{"formula": "Si dangling bond bonded to two C atoms and one N atom near the interface between nitrided SiO2 and 4H-SiC(11-20)", "case": "0.6 Å into the 4H-SiC from interface 2, total charge 0, reaction: Si• + H2 → Si-H + H", "xc": "DFT-HSE06", "remark": "one path at one site in one model; this method missed its lab check", "energy of the initial state relative to the neutral dangling bond alone and H2 in the gas [eV]": 0.45, "reaction energy from separated reactants to separated products [eV]": 0.62}